{"compound": "Sb2S2Te", "space_group": "I4/mmm", "system": "at a pressure of 2 GPa", "method": "GGA-PBE", "remark": "doubtful", "average DOS within approximately ±0.2 eV of the Fermi level [states/eV per atom]": 0.117}
{"compound": "ordered ZrSi0.5Ge0.5", "space_group": "Pmn21", "method": "AM05", "average DOS within approximately ±0.2 eV of the Fermi level [states/eV per atom]": 0.244}
{"compound": "Fe6GaSn", "space_group": "P4/mmm", "system": "at 15 GPa", "method": "GGA-PBEsol", "average DOS within approximately ±0.2 eV of the Fermi level [states/eV per atom]": 0.609, "near-E_F spin polarization [%]": -51.01, "highest spin magnetic moment among all atomic sites [Bohr magnetons]": 2.272}
{"compound": "Heusler Co2MnGa", "space_group": "Fm-3m", "system": "+4.5% uniaxial strain along [110]", "method": "r²SCAN", "average DOS within approximately ±0.2 eV of the Fermi level [states/eV per atom]": 0.659, "Fermi-surface average of v_F [10⁵ m/s]": 2.383, "near-E_F spin polarization [%]": 13.26, "highest spin magnetic moment among all atomic sites [Bohr magnetons]": 3.031, "expt.": "unstrained Co2MnGa (L21, Fm-3m): ordered moment = 3 μB (for Mn)"}
{"compound": "Ti4CdAlC2", "space_group": "P-6m2", "system": "(10-10) biaxial strain, ε = -1.6%", "method": "AM05", "average DOS within approximately ±0.2 eV of the Fermi level [states/eV per atom]": 0.512}
{"compound": "FeCo3", "space_group": "Pmm2", "method": "r²SCAN", "average DOS within approximately ±0.2 eV of the Fermi level [states/eV per atom]": 1.080, "Fermi-surface average of v_F [10⁵ m/s]": 2.423, "near-E_F spin polarization [%]": -74.67, "highest spin magnetic moment among all atomic sites [Bohr magnetons]": 2.822}
{"compound": "PtCu6", "space_group": "R-3m", "system": "at a pressure of 5 GPa", "method": "GGA-PBEsol", "average DOS within approximately ±0.2 eV of the Fermi level [states/eV per atom]": 0.320}
{"compound": "InAlNSb", "space_group": "P3m1", "method": "RPBE", "average DOS within approximately ±0.2 eV of the Fermi level [states/eV per atom]": 0.209}